{"formula": "Sr2CuPdO5", "sg": "Cmc21", "xc": "r²SCAN+U", "average net Bader charge per Sr atom [e]": 1.60, "average net Bader charge per Cu atom [e]": 1.08, "average net Bader charge per Pd atom [e]": 1.34, "average net Bader charge per O atom [e]": -1.12}
{"formula": "ordered AuIn₁.₅Al₀.₅", "sg": "P-4m2, no. 115", "xc": "r²SCAN", "average net Bader charge per Au atom [e]": -1.62, "average net Bader charge per In atom [e]": 0.57, "average net Bader charge per Al atom [e]": 1.53}
{"formula": "Cr₂NiPt₉", "sg": "P4/mmm, no. 123", "xc": "r²SCAN", "average net Bader charge per Cr atom [e]": 1.20, "average net Bader charge per Ni atom [e]": 0.53, "average net Bader charge per Pt atom [e]": -0.33}
{"formula": "YV6Sn2Ge4", "sg": "P6/mmm", "xc": "r²SCAN", "average net Bader charge per Y atom [e]": 1.57, "average net Bader charge per V atom [e]": 0.62, "average net Bader charge per Sn atom [e]": -0.41, "average net Bader charge per Ge atom [e]": -1.11}
{"formula": "Sr₂InBi₂", "sg": "Cmc2₁, no. 36", "xc": "r²SCAN+rVV10", "average net Bader charge per Sr atom [e]": 1.36, "average net Bader charge per In atom [e]": -0.03, "average net Bader charge per Bi atom [e]": -1.35}
{"formula": "C11H16O2S5", "sg": "P21", "xc": "r²SCAN+rVV10", "average net Bader charge per C atom [e]": 0.06, "average net Bader charge per H atom [e]": 0.06, "average net Bader charge per O atom [e]": -1.14, "average net Bader charge per S atom [e]": 0.14}
{"formula": "BaGa", "sg": "R-3m, no. 166", "xc": "r²SCAN+rVV10", "average net Bader charge per Ba atom [e]": 0.76, "average net Bader charge per Ga atom [e]": -0.76}
{"formula": "Sc₄PtAg₂In", "sg": "R-3m, no. 166", "xc": "r²SCAN", "average net Bader charge per Sc atom [e]": 1.55, "average net Bader charge per Pt atom [e]": -2.47, "average net Bader charge per Ag atom [e]": -1.28, "average net Bader charge per In atom [e]": -1.17}
{"formula": "KCeCu2Cl8", "sg": "P-1", "xc": "r²SCAN+U", "average net Bader charge per K atom [e]": 0.89, "average net Bader charge per Ce atom [e]": 2.23, "average net Bader charge per Cu atom [e]": 0.87, "average net Bader charge per Cl atom [e]": -0.61}
{"formula": "RuIr₃Ga₄", "sg": "I4/mmm, no. 139", "xc": "r²SCAN", "average net Bader charge per Ru atom [e]": -0.47, "average net Bader charge per Ir atom [e]": -0.95, "average net Bader charge per Ga atom [e]": 0.83}
{"formula": "ordered Sr₀.₅Ca₀.₅Pd₅", "sg": "Pmmm, no. 47", "xc": "r²SCAN", "average net Bader charge per Sr atom [e]": 1.44, "average net Bader charge per Ca atom [e]": 1.48, "average net Bader charge per Pd atom [e]": -0.29}
{"formula": "Cu₂Au₆Ge", "sg": "C2/m, no. 12", "xc": "r²SCAN", "average net Bader charge per Cu atom [e]": 0.40, "average net Bader charge per Au atom [e]": -0.21, "average net Bader charge per Ge atom [e]": 0.47}
{"formula": "BaRhZn₂Ga", "sg": "P4/mmm, no. 123", "xc": "r²SCAN", "average net Bader charge per Ba atom [e]": 1.23, "average net Bader charge per Rh atom [e]": -1.15, "average net Bader charge per Zn atom [e]": -0.03, "average net Bader charge per Ga atom [e]": -0.02}
{"formula": "Sr₂Ni₂ZrS₅", "sg": "C2/m, no. 12", "xc": "r²SCAN", "average net Bader charge per Sr atom [e]": 1.53, "average net Bader charge per Ni atom [e]": 0.44, "average net Bader charge per Zr atom [e]": 2.04, "average net Bader charge per S atom [e]": -1.20}
{"formula": "K3LaEr2Se6", "sg": "C2/m", "xc": "r²SCAN+rVV10", "average net Bader charge per K atom [e]": 0.80, "average net Bader charge per La atom [e]": 1.85, "average net Bader charge per Er atom [e]": 1.91, "average net Bader charge per Se atom [e]": -1.34}
{"formula": "Ba3Ir2Si4", "sg": "C2/m", "xc": "r²SCAN", "average net Bader charge per Ba atom [e]": 1.19, "average net Bader charge per Ir atom [e]": -2.04, "average net Bader charge per Si atom [e]": 0.13}
{"formula": "FrSb(PO₄)₂", "sg": "P-3, no. 147", "xc": "r²SCAN", "average net Bader charge per Fr atom [e]": 0.94, "average net Bader charge per Sb atom [e]": 3.27, "average net Bader charge per P atom [e]": 3.88, "average net Bader charge per O atom [e]": -1.50}
{"formula": "FeRh2Pt", "sg": "Pmm2", "xc": "r²SCAN", "average net Bader charge per Fe atom [e]": 0.77, "average net Bader charge per Rh atom [e]": -0.10, "average net Bader charge per Pt atom [e]": -0.56}
{"formula": "BaIn₆Bi₂", "sg": "P4/mmm, no. 123", "xc": "r²SCAN+rVV10", "average net Bader charge per Ba atom [e]": 1.26, "average net Bader charge per In atom [e]": 0.05, "average net Bader charge per Bi atom [e]": -0.78}
{"formula": "Hf₄NiP", "sg": "P4/mcc, no. 124", "xc": "r²SCAN", "average net Bader charge per Hf atom [e]": 0.81, "average net Bader charge per Ni atom [e]": -1.63, "average net Bader charge per P atom [e]": -1.63}
{"formula": "ordered Mg₂.₅Zn₀.₅Pd", "sg": "Pbam, no. 55", "xc": "r²SCAN", "average net Bader charge per Mg atom [e]": 1.50, "average net Bader charge per Pd atom [e]": -2.74, "average net Bader charge per Zn atom [e]": -2.00}
{"formula": "KPuO₄", "sg": "C2/c, no. 15", "xc": "r²SCAN+U", "average net Bader charge per K atom [e]": 0.89, "average net Bader charge per Pu atom [e]": 2.79, "average net Bader charge per O atom [e]": -0.92}
{"formula": "ScMg₅Pt₆", "sg": "Cmmm, no. 65", "xc": "r²SCAN", "average net Bader charge per Sc atom [e]": 1.68, "average net Bader charge per Mg atom [e]": 1.62, "average net Bader charge per Pt atom [e]": -1.63}
{"formula": "AgNiAuO₄", "sg": "Imma, no. 74", "xc": "r²SCAN+U", "average net Bader charge per Ag atom [e]": 0.80, "average net Bader charge per Ni atom [e]": 1.35, "average net Bader charge per Au atom [e]": 1.54, "average net Bader charge per O atom [e]": -0.92}